Crystal	System	Theory	Remark	Result
Cl₂ on the 2×1 reconstructed Si(100) surface terminated by one Cl per dimer atom	undissociated, 0.85 molecules/nm²	r2SCAN+rVV10	at best metastable, as a reacted form is lower in r2SCAN+rVV10	d_min(Cl_ads···Cl_surf), nonbonded 3.52 Å; largest Cl-Cl bond length change, adsorbed minus free molecule 0.002 Å
SiCl4 adsorbed on chlorinated α-Al2O3(0001), with 5.1 terminal Cl and 5.1 bridging OH per nm²	undissociated, 0.73 molecules/nm²	r2SCAN+rVV10	-	d_min(Cl_ads···Cl_surf), nonbonded 3.75 Å; largest change in silicon-chlorine bond length on adsorption 0.001 Å
SiMe3Cl adsorbed on Ge(100)-(2×1), with one Cl on each dimer atom	undissociated, 0.78 molecules/nm²	r2SCAN+rVV10	-	d_min(Cl_ads···Cl_surf), nonbonded 3.48 Å